Simulation summary

SCAN run on AlFe2Mn (F-43m) (remark: not the ground state) finished: calculated band gap = 0.00 eV
PBEsol run on CoFe3Pt4 (I4/mmm) (remark: not the ground state; doubtful) finished: calculated band gap = 0.00 eV
rVV10 run on HfTiSe4 (C2) (remark: doubtful: the gap is so narrow that the bands may be crossed or inverted) finished: calculated band gap = 0.08 eV
MS-PBEl run on Ge2Pb2SSe3 (I4/mmm), 4 GPa finished: calculated band gap = 0.00 eV
DD-RSH-CAM run on BeCd7S6Se2 (P3m1), (11-20) in-plane biaxial strain of +2% finished: calculated band gap = 1.74 eV
HSE06 run on Al5RuTi (P4/mmm), (001) in-plane biaxial strain of -1% finished: calculated band gap = 0.00 eV
QSGW run on AsGaInP (Pmm2), 1 GPa finished: calculated band gap = 1.57 eV
B1WC run on Zn6TiO8 (Fm-3m) finished: calculated band gap = 2.88 eV